Compound, Symmetry, Case, Theory, Remark, Isotropic HFCC of ²⁹Si [MHz], A_dip(²⁹Si) (A∥ = A_iso + 2A_dip) [MHz]
Si-I, -, "Ge–C complex (Ge_{Si}–C_{i}), charge -1, spin 1/2, about Cs symmetry, nucleus: Si with 4 Si at 2.37 to 2.44 Å, 3.37 Å from the atom with the most spin", DD-PBE0 on HSE06 geometries, the isotropic part lacks core polarization, -52.9, 1.81
4H-SiC, P63mc, "P on C's site next to a vacancy of C, 4H polytype, charge 0, spin 1/2, on the hexagonal site of C and the quasi-cubic site of C, about Cs symmetry, nucleus: Si with 3 C at 1.90 to 1.92 Å, with the most spin, mean of 2 alike", PBEsol on HSE06 geometries, this charge is never the stable one; the isotropic part lacks core polarization, -227, -25.0